First-principles data

Within r²SCAN shifted to the HSE06 gap, tetragonal UNp4S10 (I4/m, no. 87) is found to have a refractive index for 589 nm light polarised normal to the c axis of 3.68 and an index of refraction for c-polarized light (589 nm) of 3.85.